First-principles data

Within HSE06, an In vacancy with added 2 H near the interface of amorphous Al2O3 on bixbyite In2O3(001) (3.7 Å into the bixbyite In2O3 from interface 1) (remark: one site in one model; shallow levels aren't counted) is found to have a most stable charge state for E_F at the bixbyite In₂O₃ VBM of 2 e and a q_stable (E_F = E_CBM of bixbyite In₂O₃) of -1 e.

Within HSE06 + one-dimensional multiphonon theory, Zn on Al's site next to interstitial H in α-Al2O3 in R-3c (net spin 1 μB at charge -1 and 0 μB at charge -2) (remark: one charge is never the lowest (negative U); the pair isn't bound at some charges; such values missed their lab check badly, and real capture can be far faster) is found to have an electron capture cross section by direct multiphonon emission at 300 K for the defect in charge state -1 of 1.1e-16 cm², an electron capture cross section by direct multiphonon emission at 150 K for the defect in charge state -1 of 2.2e-17 cm², an electron capture cross section by direct multiphonon emission at 450 K for the defect in charge state -1 of 2.8e-16 cm², a direct multiphonon electron capture coefficient at 300 K for the defect in charge state -1 of 2.2e-09 cm³/s and an apparent activation energy for thermally activated electron capture, from σ_n(T) near 300 K, capture at charge -1 of 0.06 eV.

amorphous indium hafnium oxide (In:Hf = 5:1 in atomic ratio) with interstitial hydrogen (avg. over sites) was studied in r²SCAN (remark: a learned potential made the glass; not checked against measurements; in r2SCAN it would probably ionise first at some sites), where its lowest saddle-point energy relative to the initial site for one H hop between metals, q = -1 equals 0.88 eV.

Within ωB97M-V//r²SCAN+rVV10, CF₄ on clean In₀.₅Ga₀.₅As(110) (coverage 0.69 × 10¹⁴ cm⁻², molecular state) (remark: the same calculation in r2SCAN+rVV10 missed its lab check; the alloy is an ordered stand-in) is found to have an E_ads (negative for stable adsorption) of -0.25 eV.

Mn at the Ta position in tantalum(V) nitride in Cmcm (Wyckoff position 8f, coordinated by 6 N at 2.09 Å on average) was studied in HSE06 (remark: less sure for a partly filled d or f shell; this method missed its lab check), where its (+/-) transition level above the valence band equals 0.16 eV and its (+/-) transition level below the conduction band equals 2.11 eV.

Within r²SCAN, an In atom (bonded to 6 O; 2.63 Å from the defect) at interstitial H (charge +1; as a hydroxyl; nearest metals In at 2.5 Å, Ga at 2.6 Å, In at 2.6 Å, Ga at 2.8 Å and In at 2.8 Å) in amorphous indium gallium oxide with an atomic In:Ga ratio of 2:1 (remark: not checked against measurements; a learned potential made the glass; without the cell's charged background, about 0.2 eV higher per unit of positive charge; with the core hole its sign may differ) is found to have an initial-state chemical shift of the In 1s binding energy from its mean in the defect-free film of -0.23 eV and a change in the atom's initial-state In 1s binding energy on introducing the defect of 0.05 eV.

An O atom (bonded to 3 Ga; 3.32 Å from the defect) at an O vacancy (charge 0; the missing O was bonded to 3 Ga; nearest metals Ga at 1.5 Å, Ga at 1.7 Å, Ga at 2.4 Å, Ga at 3.1 Å and Ga at 3.4 Å) in amorphous gallium zinc oxide with an atomic Ga:Zn ratio of 5:1 was studied in r²SCAN (remark: such values missed their lab check; a learned potential made the glass), where its ¹⁷O quadrupolar coupling constant C_Q equals 6.73 MHz and its EFG asymmetry parameter η equals 0.30.

Within r²SCAN-D4//ωB97X-D3(BJ), the gas-phase formation of AlH(CH₃CH₂O)(CH₃) and CH₄ from AlH(CH₃)₂ and CH₃CH₂OH by protonolysis is found to have an enthalpy of reaction at 298 K of -149.8 kJ mol⁻¹.

Within RPBE, trivalent Si center back-bonded to two Si atoms and one O atom near the Si(001)/Al₂O₃ interface (0.6 Å into the Si from interface 2, the lower (001) face of Si against Al2O3, total charge 0, reaction: Si-H + H′2 → Si-H′ + HH′) (remark: one path at one site in one model; the same calculation in HSE06 missed its lab check) is found to have an activation energy of the forward reaction of 1.80 eV, a backward barrier of 1.84 eV and a ΔE_rxn of -0.04 eV.

Within HSE06, the complex formed by Ti at the Hf position and N at the O position in hafnium oxide in Pca2₁ (charge 0, spin 1/2, on the O site with 3 Hf at a mean 2.10 Å, about C1 symmetry, nucleus: O with 3 Hf at 2.02 to 2.16 Å, 2.69 Å from the atom with the most spin) (remark: this charge is never the stable one; the electron may be partly the host's own) is found to have an a_iso(¹⁷O) of -12.2 MHz, an anisotropic ¹⁷O hyperfine coupling constant b (A∥ = a + 2b) of -6.26 MHz, a ¹⁷O nuclear quadrupole coupling e²Qq/h of 1.82 MHz, an EFG asymmetry parameter η of 0.44, a spin density integrated over the atom's Voronoi cell of 0.036 electrons and a site-projected net spin of s character (PAW sphere) of 0.002 electrons.

Within r²SCAN+rVV10 on rescaled r²SCAN geometries, the Br interstitial in ditantalum nitride in P3̄1m (most stable site, Br next to 6 Ta and 3 N, host Ta/N displaced off the lattice sites, Br taken from Br2 gas) (remark: not checked against measurements; the lowest interstitial has a host atom off its site, which may take a high barrier to reach; in the undisturbed crystal it would dissolve less, bind to vacancies more strongly and perhaps move faster; the small cell strains the interstitial, raising its energy) is found to have a solution energy without ZPE correction of 7.44 eV and a ZPE-corrected solution energy (ZPE from r2SCAN) of 7.48 eV.

The ligand transfer O* + BBr3 → O-BBr2* + Br*, which hands Br to a top Ti atom (originally bonded to 5 O) on clean TiO₂(110) (rutile) (in-plane supercell area: 1.15 nm2) was studied in r²SCAN+rVV10 (remark: sensitive to the slab's thickness), where its q_TS(Ti) of the reacting atom (Bader) equals 2.33 e, its q_TS(O) of the reacting atom (Bader) equals -1.11 e, its q_TS(B) of the reacting atom (Bader) equals 1.70 e and its q_TS(Br) of the reacting atom (Bader) equals -0.55 e.

The complex formed by S at the N position and Fe at the Ga position in wurtzite gallium nitride in P6₃mc (charge 0, spin 2, about Cs symmetry, nucleus: Ga with 4 N at 1.92 to 1.97 Å, 2.88 Å from the atom with the most spin, mean of 2 alike) was studied in HSE06, where its ⁶⁹Ga quadrupole coupling constant equals 5.14 MHz, its EFG asymmetry parameter η equals 0.17, its spin density integrated over the atom's Voronoi cell equals 0.004 electrons, its site-projected net spin of s character (PAW sphere) equals 0.001 electrons and its d-orbital spin population in the atom's PAW sphere equals 0.003 electrons.

Within LAK on r²SCAN geometries, a Zn atom (bonded to 4 O; 3.77 Å from the defect) at interstitial H (charge +1; as a hydroxyl; nearest metals Zn at 2.3 Å, Ga at 2.5 Å, Ga at 2.6 Å, In at 2.6 Å and In at 2.9 Å) in amorphous In-Ga-Zn oxide (In:Ga:Zn = 2:1:3) (remark: such values missed their lab check; a learned potential made the glass) is found to have a ⁶⁷Zn NMR quadrupolar coupling parameter C_Q of 21.2 MHz.

the short-circuited TiN(111)/Pca2_1-Hf₀.₅Zr₀.₅O₂(001)/TiN(111) heterostructure with each electrode terminated by its N plane (film 8 cation planes thick, ordered alloy, rock-salt TiN strained in-plane to the film, abrupt one-domain model, polarization measured against cubic fluorite, O depleted by 1/2 per outermost cation at the top interface, polarization away from the top interface) was studied in TASK on r²SCAN+rVV10 geometries (remark: not checked against measurements), where its out-of-plane electric field E_film (negative if opposed to the polarization P) equals 11.5 MV/cm.

Nb on Zr's site next to Sc on Zr's site in monoclinic ZrO2 in P21/c (charge -1, spin 1/2, about C1 symmetry, nucleus: Nb with 7 O at 1.96 to 2.31 Å, part of the defect and with the most spin) was studied in HSE06 (remark: not checked against measurements), where its eQV_zz/h of the ⁹³Nb nucleus equals 123 MHz and its EFG asymmetry parameter η equals 0.29.

An O vacancy holding one H (charge 0; as H on metal; the missing O was bonded to 2 In and 1 Zn; nearest metals In at 1.9 Å, In at 2.1 Å, Zn at 2.1 Å, Ga at 3.3 Å and Zn at 3.4 Å) in InGaZnO₄ quenched into the amorphous state at 3 K ps⁻¹ was studied in r²SCAN (remark: not checked against measurements; a learned potential made the glass; it may ionize in a larger cell; this form is never the stable one in HSE06), where its overall ESR hyperfine broadening from In, Ga and H nuclei (standard deviation σ) equals 391.6 mT, its overall ESR hyperfine broadening from In, Ga and H nuclei (standard deviation σ, single dominant nucleus excluded) equals 165.7 mT and its spin-density participation ratio normalised to a cell of about 170 atoms equals 0.062.

Within RPBE//rev-vdW-DF2, the reaction Ti(N(CH3)2)2Cl2* → Ti(N(CH3)2)2Cl* + Cl* on Al-terminated γ-TiAl(110) precovered with 17.5 Al per nm² (periodic surface cell of 1.37 square nanometres) is found to have an E_TS relative to the gas-phase reactant of 0.58 eV and a transition-state energy relative to that on the clean surface, both referenced to the gas phase of 0.55 eV.

AlH(CH₃)₂ on Al-terminated Al₃Ta(110) with a preadsorbed CH₃O density of 8.6 × 10¹⁴ cm⁻² (periodic surface cell of 1.4 square nanometres) was studied in r²SCAN+rVV10//rev-vdW-DF2 (remark: the same calculation in rev-vdW-DF2 missed its lab check on clean surfaces; the surface itself rearranges; the layer rearranges into a higher form than its reference, and a lower one may exist; an adsorbed state may be short-lived; the layer has a lower arrangement that the search missed; it binds differently on the clean surface), where its change in adsorbate binding energy from the clean surface (positive = weakened, negative = strengthened) equals 1.52 eV.

A recoil event initiated on the aluminum sublattice of aluminum fluoride (α-AlF₃ structure, struck atom bonded to 6 F, 176-atom cell, T = 0 K, recoil along [1 -0.14 -0.86 -0.18] (four-index hexagonal axes), 22° off the nearest bond vector, passing 0.5 Å from the F atom 4.1 Å ahead, one 56.3 eV recoil run) was studied in r²SCAN (remark: not checked against measurements), where its maximum potential energy along the trajectory relative to the perfect crystal equals 36.66 eV.

Within rev-vdW-DF2, the band of the rock of CH3 bonded to N (mixed with the antisymmetric deformation of CH3 bonded to N; the highest in wavenumber of 3 such; 3 modes per cell) at the reacting site after the step Mg-O-H* + Hf(NMe2)4 → Mg-O-Hf(NMe2)3* + HNMe2 (earlier: MgCp2 binds at O-H and loses Cp as CpH, then H2O replaces the grafted group's Cp with OH, releasing CpH) on α-cristobalite SiO₂(101) surface with 4.9 single silanol groups per nm² (slab model with a cell area of 1.6 nm²) (remark: such values missed their lab check in r2SCAN+rVV10; the product may have lower forms) is found to have a harmonic vibrational frequency (intensity-weighted average) of 1236 cm^-1.

Within RPBE ΔSCF on r²SCAN+rVV10 geometries, a C atom (in C2H6Al; bonded to 3 H and Al, and to Cu of the surface) of the adsorbed product of the step AlMe3 → AlMe2* + Me* on clean Cu(110) (θ = 0.93 nm⁻²) (remark: its lab check passed, but had no case like this; the product may have lower forms) is found to have a C 1s binding energy (referenced to the Fermi level, calibrated to one measured line) of 283.74 eV.

Within PBEsol on HSE06 geometries, the complex formed by a vacancy on the O sublattice and Li at the Zn position in zincite (zinc oxide) (charge 0, spin 1/2, about Cs symmetry, nucleus: O with 4 Zn at 1.94 to 2.00 Å, 3.22 Å from the atom with the most spin, mean of 2 alike) (remark: this charge is never the stable one) is found to have an a_iso(¹⁷O) of -21.5 MHz, an anisotropic ¹⁷O hyperfine coupling constant b (A∥ = a + 2b) of -4.79 MHz, a ¹⁷O nuclear quadrupole coupling e²Qq/h of -0.87 MHz and a spin density integrated over the atom's Voronoi cell of 0.033 electrons.

The complex formed by Ga on a lattice site and Al on a lattice site in diamond cubic silicon in Fd3̄m (total spin moment of 0 μB in the 0 charge state and 1 μB in the -1 charge state) was studied in HSE06 + one-dimensional multiphonon theory (remark: from an extrapolated curve; such values missed their lab check badly, and real capture can be far faster), where its electron capture cross section by direct multiphonon emission at 300 K for the defect in charge state 0 equals 8.6e-17 cm², its electron capture cross section by direct multiphonon emission at 150 K for the defect in charge state 0 equals 3.1e-17 cm², its electron capture cross section by direct multiphonon emission at 450 K for the defect in charge state 0 equals 1.2e-16 cm², its direct multiphonon electron capture coefficient at 300 K for the defect in charge state 0 equals 1.8e-09 cm³/s and its apparent activation energy for thermally activated electron capture, from σ_n(T) near 300 K, capture at charge 0 equals 0.03 eV.

Within PBEsol on HSE06 geometries, Cu at the Mg position in magnesium oxide in Fm3̄m (charge 0, spin 1/2, about D4h symmetry, nucleus: Mg with 6 O at 2.06 to 2.11 Å, 4.22 Å from the atom with the most spin, mean of 4 alike) is found to have an e²qQ/h for ²⁵Mg of -1.71 MHz and a spin density integrated over the atom's Voronoi cell of 0.002 electrons.

C₆H₆-precovered Mo(110) (1.7 C₆H₆ per nm²) with adsorbed H₂O (periodic surface cell of 1.75 square nanometres) was studied in RPBE//rev-vdW-DF2 (remark: the same calculation in rev-vdW-DF2 missed its lab check on clean surfaces; the clean surface's cell may differ in width), where its change in adsorbate binding energy from the clean surface (positive = weakened, negative = strengthened) equals 0.18 eV.

the reaction Zr(CH3)2Cp2* → Zr(CH3)2(Cp)* + (Cp)* on Al-terminated D023-ZrAl3(110) was studied in optB88-vdW//rev-vdW-DF2 (remark: this method puts whole depositions too far uphill), where its reaction energy with each species adsorbed separately equals -0.67 eV.

Within PBEsol on r²SCAN geometries, Co migration by the vacancy mechanism in TiSi in Pnma (on Ti's site, paired with a vacancy of Ti, axes b < c < a) (remark: not checked against measurements) is found to have an impurity–vacancy binding energy (positive if attractive) of 0.41 eV.

the gas-phase abstraction Ru(acac)2(CO)2 + OH → Ru(CH3C(O)CHC(CH2)O)(acac)(CO)2 + H2O (acac: acetylacetonate) was studied in transition-state theory with Eckart tunneling on PW6B95-D3(BJ)//ωB97X-D3(BJ) (remark: not checked against measurements; overstated, as the saddle lies below the reactants), where its log10 of the high-pressure-limit rate constant (cm³ molecule⁻¹ s⁻¹) at 100 °C equals -11.7, its log10 of the high-pressure-limit rate constant (cm³ molecule⁻¹ s⁻¹) at 200 °C equals -12.0, its log10 of the high-pressure-limit rate constant (cm³ molecule⁻¹ s⁻¹) at 300 °C equals -12.2 and its log10 of the high-pressure-limit rate constant (cm³ molecule⁻¹ s⁻¹) at 400 °C equals -12.3.

Si₃H₈* → SiH₃SiH₂* + SiH₃* on HfSi(210) (Si-term., b < c < a) was studied in harmonic transition-state theory on rev-vdW-DF2 (remark: this method missed its lab check on barriers; an adsorbate has partly split), where its log10 of the forward rate constant in s⁻¹ at 200 °C equals 11.8, its log10 of the forward rate constant in s⁻¹ at 300 °C equals 11.9, its log10 of the forward rate constant in s⁻¹ at 400 °C equals 12.0 and its log10 of the site-normalized backward rate constant in s⁻¹ at unit coverages, 300 °C equals 7.6.

interstitial H near the Al₂SiO₅/GaN(0001) interface (N-face (0001̄) GaN against Al₂SiO₅, interface 2, 0.3 Å into the GaN, neighbours 1 N (charge +1) or 1 Si (charge -1)) was studied in TASK (remark: one site in one model; one charge is only metastable; the H stays a proton, with its electrons on the stack's own atoms; the same calculation in HSE06 missed its lab check), where its defect transition level (+1/0) above E_V of GaN equals 3.61 eV.

Within LDA, perovskite SrZrO3 with 2 Sc for Zr and 1 O vacancy in 8 formula units (lowest arrangement found, stress-free, space group Pm, pseudocubic axes a ≤ b ≤ c) (remark: the same calculation in r2SCAN+rVV10 missed its lab check) is found to have a soft-mode frequency along the a axis of 118 cm^-1, a soft phonon frequency for polarization along b of 239 cm^-1, a soft-mode frequency along the c axis of 221 cm^-1, a soft-mode fraction of the ionic dielectric constant along a of 0.12, a fractional soft-mode contribution to ε_ion along b of 0.15 and a c-axis soft-mode contribution normalized to the c-axis ionic dielectric constant of 0.15.